First-principles data

formula & space group & system & method & specific surface energy [J/m²] \\
\hline
ClFLi$_{2}$ & P4/mmm, tetragonal & (110) surface plane, 11.8 Å thick film & r2SCAN & -0.08 \\